- orthorhombic GaOCl (Pbca, No. 61): HSE06+D3 (remark: relaxed again to a c axis 10% shorter than its try's) ω_max(Γ) in HSE06 without LO-TO splitting 744 1/cm, relative contribution of the most intense peak to the total infrared intensity at the HSE06 level 30 %, HSE06 integrated intensity of the strongest infrared band 342 km/mol per formula unit, HSE06 total integrated infrared absorption intensity per unit volume 19.17 km/mol per Å³, ν (strongest IR line, HSE06) 589 1/cm
- tetragonal ordered GaSb0.8P0.2 (I-4, No. 82), temperature: 300: r2SCAN meta-GGA maximum directional lattice thermal conductivity at 300 K from the Boltzmann transport equation with r2SCAN 18.60 W m⁻¹ K⁻¹, lattice contribution to the thermal conductivity at 300 K (directional average, single isotope per element, r2SCAN + BTE) 18.82 W m⁻¹ K⁻¹, four-phonon contribution to the total scattering rate of heat-carrying phonons at 300 K (BTE, r2SCAN) 9.6 %, r2SCAN BTE mean free path Λ_50 at 50% thermal conductivity accumulation at 300 K 389.8 nm, phononic thermal conductivity κ_ph parallel to the crystallographic a axis at 300 K from the BTE at the r2SCAN level 18.60 W m⁻¹ K⁻¹, BTE-calculated b-direction phonon thermal conductivity κ_ph at 300 K in r2SCAN 18.60 W m⁻¹ K⁻¹
- orthorhombic ZrScSb2 (Pmma, No. 51), spin-orbit: if heavy: the Boltzmann equation for a metal (r2SCAN, scaled by Ziman's formula, with PBEsol's spin-orbit correction) electrical resistivity due to phonon scattering at 77 K in the Ziman approximation, using r2SCAN with any correction for spin-orbit interaction 4.56 micro-ohm cm
- orthorhombic AuSi (Pmma, No. 51): r2SCAN meta-GGA formation energy from the elements 0.0 eV atom⁻¹
- umbite (K2ZrSi3O9·H2O): r2SCAN meta-GGA mass density 2.80 g cm⁻³, cohesion energy 5.76 eV atom⁻¹; vs measured: density 2.79 g/cm³ (umbite, single crystal)
- AgPa3N4S2 (I-4m2): HSE06 hybrid DFT net magnetic moment μ 0.0 μB/atom
- tetragonal CuTlO (I41/a, No. 88), temperature: 900, bands: hse06, carriers: electrons, doping: 19: AMSET without the carriers' screening of phonons (r2SCAN's bands fitted to HSE06's, with spin-orbit coupling) S (AMSET, n_e = 10¹⁹ cm⁻³, T = 900 K) -322 uV/K, maximum n-type power factor at 900 K (AMSET) 5.4 μW/(cm K²), AMSET-calculated best-axis power factor (PF) at 900 K, maximized over electron concentration 6.5 μW/(cm K²), thermoelectric power factor (PF) anisotropy ratio, best/worst axis, with electron doping optimised for the best axis (AMSET, T = 900 K) 2.1, peak n-type ZT at 900 K with an assumed lattice thermal conductivity 0.35
- orthorhombic GaZnSi5As3 (Imm2, No. 44), temperature: 300: Boltzmann equation in PET-MAD, on a structure that the potential relaxed and DFT didn't direction-averaged lattice thermal conductivity at 300 K from the phonon BTE with a machine-learning interatomic potential 18.76 W m⁻¹ K⁻¹, MLIP-BTE lattice thermal conductivity κ_L in the best-conducting direction at 300 K 23.38 W m⁻¹ K⁻¹, κ_L along the lowest-κ direction at 300 K (MLIP, BTE) 10.00 W m⁻¹ K⁻¹, ratio of maximum to minimum directional lattice thermal conductivity at 300 K from the Boltzmann transport equation with a machine learning interatomic potential 2.34, average lattice thermal conductivity without isotope scattering at 300 K from the Boltzmann transport equation with a machine-learned interatomic potential 19.29 W m⁻¹ K⁻¹, phonon ⟨Γ/ω⟩ at 300 K (MLIP, BTE) 0.52 %
- TaNb4C4N (C2/m): r2SCAN meta-GGA volume per atom 11 Å^3/atom
- rhombohedral Ga2Mo3Ti3 (R32, No. 155): r2SCAN meta-GGA (remark: the magnetic order is undecided) maximum on-site magnetic moment 0.14 Bohr magnetons, magnetisation μ_0M 0.05 T, magnitude of the spin polarisation P at the Fermi energy 13 %, energy of the lowest non-ferromagnetic order relative to the ferromagnetic state 4 meV per magnetic atom
- CrB-type YGe: r2SCAN meta-GGA bulk modulus B_0 85 GPa
- orthorhombic GdAlB2O6 (Ibam, No. 72), temperature: 300: Boltzmann equation in r2SCAN (remark: without scattering by spins) r2SCAN BTE lattice thermal conductivity at 300 K, averaged over x, y and z 5.42 W m⁻¹ K⁻¹, κ_lat along the lowest-conductivity axis (T = 300 K, r²SCAN) 4.31 W m⁻¹ K⁻¹, κ_L,max/κ_L,min (r2SCAN, 300 K) 1.5
- tetragonal ZnAg4 (I4/m, No. 87): r2SCAN meta-GGA net magnetic moment μ 0.0 μB/atom
- orthorhombic ordered K0.5Li0.5BaAgTe3 (Pmmn, No. 59): r2SCAN+rVV10 mass density 5.88 g cm⁻³, formation energy with respect to competing phases -16 meV per atom, cohesion energy 3.46 eV atom⁻¹, total DOS at the Fermi energy 0.09 per eV per atom
- TiO (P-62m): r2SCAN meta-GGA bulk modulus B_0 234 GPa
- rhombohedral AlFeO3 (R3c, No. 161), (01-12) facet: r2SCAN+U E_surf 1.6 J/m²
- tetragonal Bi2Ir5RhTi2Hf4Sb4 (P-4m2, No. 115): r2SCAN meta-GGA formation energy from the elements -0.9 eV atom⁻¹
- rhombohedral CuErO2 (R-3m, No. 166): r2SCAN+U shear elastic modulus 38 GPa, Young's modulus of elasticity 105 GPa
- defect chalcopyrite Al2HgTe4, (110) facet: r2SCAN+rVV10 (remark: may be polar) E_surf 0.6 J/m²
- Y3Mg3N5 (P63/mmc): HSE06 hybrid DFT formation energy from the elements -1.3 eV atom⁻¹
- tetragonal Al4MgSiP6 (P-421m, No. 113): HSE06 hybrid DFT calculated minimum direct band gap 2.21 eV
- orthorhombic AgCs3 (Cmcm, No. 63), (310) facet: r2SCAN meta-GGA (remark: perhaps lowered by a distortion) E_surf 0.1 J/m²
- rhombohedral SOF7B (R3m, No. 160), (11-20) facet: r2SCAN+rVV10 E_surf 0.2 J/m²
- rhombohedral Sn3PbO8 (R-3, No. 148): G0W0 with spin-orbit coupling calculated band gap 1.7 eV